When substoichiometric polar Pca2_1 HfO2 with uncompensated oxygen vacancies occupying 3.12% of the O sublattice ((001) film at +2% biaxial strain, Hf32O62 cell, single domain, axis 1 the long one and 3 along the polarization as counted from fluorite) is calculated with r2SCAN (remark: not checked against measurements), the d33,f along the film normal is -6.29 pm/V. When wurtzite-structure GaN with 16.7% of its cation sites occupied by Y ((0001) film at 0% biaxial strain, one quasi-random Ga40Y8N48 cell, single domain) is calculated with r2SCAN (remark: the same calculation in r2SCAN+rVV10 missed its lab check), the d33,f along the film normal is 4.60 pm/V. When Ce-alloyed polar Pca2₁ HfO2 with Ce on 12.5% of cation sites ((111) film at +2% biaxial strain, one quasi-random Hf28Ce4O64 cell, single domain, axis 1 the long one and 3 along the polarization as counted from fluorite) is calculated with r2SCAN+rVV10 (remark: not checked against measurements), the d33,f along the film normal is -1.33 pm/V. We ran r2SCAN+rVV10 on zinc- and hafnium-codoped wurtzite AlN, with 16.7% and 16.7% of cation sites occupied, respectively ((0001) film at 0% biaxial strain, one quasi-random Al32Zn8Hf8N48 cell, single domain) (remark: this method missed its lab check) and found that its d33,f along the film normal is 7.95 pm/V. We ran HSE06 on polar orthorhombic (Pca21) Hf0.5Zr0.5O2 with Ti on 18.8% of the cation sites (stress-free, one quasi-random Hf13Zr13Ti6O64 cell, single domain, axis 1 the long one and 3 along the polarization as counted from fluorite) (remark: not checked against measurements) and found that its effective piezoelectric coefficient d33,f of a clamped film along c is -7.62 pm/V. We ran r2SCAN on wurtzite GaN with La on 16.7% of the cation sites ((0001) film at +2% biaxial strain, one quasi-random Ga40La8N48 cell, single domain) (remark: the same calculation in r2SCAN+rVV10 missed its lab check) and found that its d33,f along the film normal is 4.12 pm/V. We ran LDA on Ti-alloyed polar Pca2₁ ZrO2 with Ti on 12.5% of cation sites ((111) film at +2% biaxial strain, one quasi-random Zr28Ti4O64 cell, single domain, axis 1 the long one and 3 along the polarization as counted from fluorite) (remark: not checked against measurements) and found that its d33,f along the film normal is -1.72 pm/V. We ran LDA on wurtzite AlN with Zn on 16.7% of the cation sites and Zr on 16.7% of the cation sites ((0001) film at +1% biaxial strain, one quasi-random Al32Zn8Zr8N48 cell, single domain) (remark: the same calculation in r2SCAN+rVV10 missed its lab check) and found that its d33,f along the film normal is 11.45 pm/V. We ran LDA on polar Pca2₁ Hf0.5Zr0.5O2 containing La on 6.25% of cation sites together with compensating O-site vacancies on 1.56% of O sites ((111) film at +2% biaxial strain, one quasi-random Hf15Zr15La2O63 cell, single domain, axis 1 the long one and 3 along the polarization as counted from fluorite) (remark: not checked against measurements) and found that its d33,f along the film normal is -0.58 pm/V. When polar Pca2₁ Hf0.5Zr0.5O2 containing Sc on 6.25% of cation sites together with compensating O-site vacancies on 1.56% of O sites ((001) film at +3% biaxial strain, one quasi-random Hf15Zr15Sc2O63 cell, single domain, axis 1 the long one and 3 along the polarization as counted from fluorite) is calculated with r2SCAN (remark: not checked against measurements), the d33,f along the film normal is -7.35 pm/V. We ran r2SCAN+rVV10 on polar Pca2₁ Hf0.5Zr0.5O2 containing Gd on 6.25% of cation sites together with compensating O-site vacancies on 1.56% of O sites ((111) film at +1% biaxial strain, one quasi-random Hf15Zr15Gd2O63 cell, single domain, axis 1 the long one and 3 along the polarization as counted from fluorite) (remark: not checked against measurements) and found that its d33,f along the film normal is -1.62 pm/V. We ran PBEsol on ZrO2 in the polar orthorhombic (Pca2₁) phase with anion-site N (3.12%) and compensating vacancies on 1.56% of the O sites ((111) film at +2% biaxial strain, Zr32O61N2 cell, single domain, axis 1 the long one and 3 along the polarization as counted from fluorite) (remark: not checked against measurements) and found that its d33,f along the film normal is 0.37 pm/V. We ran LDA on wurtzite Al0.75Sc0.25N with hafnium substituted on 6.25% of cation sites and a compensating cation-vacancy concentration of 2.08% of cation sites ((0001) film at 0% biaxial strain, one quasi-random Al32Sc12Hf3N48 cell, single domain) (remark: the same calculation in r2SCAN+rVV10 missed its lab check) and found that its d33,f along the film normal is 15.19 pm/V. We ran PBEsol on substoichiometric polar Pca2_1 ZrO2 with uncompensated oxygen vacancies occupying 1.56% of the O sublattice ((001) film at +2% biaxial strain, Zr32O63 cell, single domain, axis 1 the long one and 3 along the polarization as counted from fluorite) (remark: not checked against measurements) and found that its d33,f along the film normal is -7.56 pm/V. When wurtzite-structure AlN with 16.7% of its cation sites occupied by Y ((0001) film at +3% biaxial strain, one quasi-random Al40Y8N48 cell, single domain) is calculated with LDA (remark: the same calculation in r2SCAN+rVV10 missed its lab check), the d33,f along the film normal is 11.61 pm/V. When Pca21-phase HfO2 in which Si fills adjacent cation planes normal to b in turn, on 6.25% of the cation sites (stress-free, Hf30Si2O64 cell, single domain, axis 1 the long one and 3 along the polarization as counted from fluorite) is calculated with r2SCAN (remark: not checked against measurements; the polar phase is strongly distorted; linear only in small strains), the effective piezoelectric coefficient d33,f of a clamped film along c is -3.02 pm/V.